Simulation summary

CaCN2 (R-3m, #166) by r²SCANh -> theoretical band gap 4.68 eV
LiS8 (P-1, #2), at 3 GPa by HSE06+D3(BJ) -> theoretical band gap 0.00 eV
AlSr2O3H (I4mm, #107), at 6 GPa by r²SCAN (remark: without LO-TO splitting) -> maximum zone-center phonon frequency (no LO-TO splitting) 1021 cm^-1
HfRb2Cl6 (R-3, #148) by AM05 -> mean high-frequency relative permittivity 2.894, orientationally averaged refractive index in the long-wavelength limit 1.701, birefringence Δn (n_e − n_o) 0.000